DFT results

Task: estimate the PBEsol result for AlCu2Ni [R-3m].
Answer: formation energy from the elements -0.01 eV/atom

Task: estimate the vdW-DF-cx result for Ti5HfC3N3 [Cm] (remark: doubtful: it includes the strain energy of another functional's geometry).
Answer: formation energy from the elements -1.62 eV/atom

Task: estimate the rVV10 result for Mo2Pt2SeTe7 [Pm].
Answer: formation energy from the elements -0.19 eV/atom

Q: What does AM05 give for Pt3TiSi4 [Pm] (remark: doubtful: it includes the strain energy of another functional's geometry)?
A: The formation energy from the elements is -0.68 eV/atom.